HSE06 predicts that the (100) surface of BaAg2GaSn (space group P4/nmm) (11.8 Å film) has a calculated band-gap energy of 0.00 eV.
PBEsol predicts that Hf₃Cu (space group P4/mmm) has a calculated band-gap energy of 0.00 eV.
HSE06+D3(BJ) gives ZrBrCl (space group R3m) a calculated band-gap energy of 1.27 eV.
HISS predicts that the (101) surface of FeCo₃Ga₂ (space group P4/mmm) (5.4 Å thick film) has a calculated band-gap energy of 0.00 eV.
HSE03 predicts that the (11-20) surface of ZnHfN2 (space group R-3m) (13.2 Å film) has a calculated band-gap energy of 2.23 eV.
HSE06 gives Au2SiTe4 (space group I-42m) a calculated band-gap energy of 0.00 eV.
HSE06 predicts that the (010) surface of Bi3AsS3 (space group P21/m) (10.3 Å film) (remark: doubtful) has a calculated band-gap energy of 0.49 eV.
HSE06 predicts that the (100) surface of W₅Mo₄ (space group I4/mmm) (14.1 Å thick film) has a calculated band-gap energy of 0.00 eV.